DFT results

Sc₂ZrO₅ (P-1, triclinic), non-spin-polarized / r²SCAN / formation energy: -3.8 eV atom⁻¹
AuPO₃ (Pnna, orthorhombic) / r²SCAN / formation energy: -1.5 eV atom⁻¹
Zn₂MnAlO₄(OH)₆ (P31m, trigonal) / r²SCAN / formation energy: -1.5 eV atom⁻¹
HgAuTe₂ (C2/m, monoclinic) / r²SCAN+rVV10 / formation energy: -0.1 eV atom⁻¹
B₃AsP₂ (Imm2, orthorhombic) / r²SCAN+rVV10 / formation energy: -0.4 eV atom⁻¹
Cu₂MoO₃ (P-1, triclinic) / r²SCAN / formation energy: -1.3 eV atom⁻¹
Y₂ZnNiSe₅ (P1, triclinic) / r²SCAN+rVV10 / formation energy: -1.4 eV atom⁻¹
Li₈Ti₉C₇₉ (Cmmm, orthorhombic) / r²SCAN / formation energy: -0.1 eV atom⁻¹
BaCaSn₂Sb₄ (P2₁/m, monoclinic) / r²SCAN / formation energy: -0.6 eV atom⁻¹
MgV2Se4 (P-3m1) / r²SCAN+rVV10 / formation energy: -1.0 eV atom⁻¹
FeBe2B2 (C2/m) / r²SCAN / formation energy: 0.0 eV atom⁻¹
Lu₂BeO₄ (Fd-3m, cubic) / r²SCAN / formation energy: -3.2 eV atom⁻¹
AuRuO2 (C2/m) / r²SCAN / formation energy: -0.8 eV atom⁻¹
Mg₃N₂ (R-3m, rhombohedral) / r²SCAN / formation energy: -0.6 eV atom⁻¹; vs measured: Mg3N2 (Ia-3): formation enthalpy = -461.2 kJ/mol (298 K)
RuV2O5 (Cc) / r²SCAN+U / formation energy: -2.0 eV atom⁻¹
Sr₂AgF₇ (I4/mcm, tetragonal) / r²SCAN / formation energy: -2.9 eV atom⁻¹
Y₂Zn₂O₅ (Pna2₁, orthorhombic) / r²SCAN / formation energy: -2.8 eV atom⁻¹
Co₇Ir (Fm-3m, cubic) / r²SCAN / formation energy: 0.0 eV atom⁻¹
Ca2MnO3 (R3m) / r²SCAN / formation energy: -2.7 eV atom⁻¹
CuSeS₃ (P2₁, monoclinic) / r²SCAN+rVV10 / formation energy: -0.1 eV atom⁻¹
Zr₂As₂Te (P-3m1, trigonal) / r²SCAN+rVV10 / formation energy: -1.1 eV atom⁻¹
Cu3VO6 (P-1) / r²SCAN+rVV10 / formation energy: -1.4 eV atom⁻¹
Ta7Re3Au (I4mm) / r²SCAN / formation energy: -0.3 eV atom⁻¹
Ni₅B₃ (Pnma, orthorhombic) / r²SCAN / formation energy: -0.3 eV atom⁻¹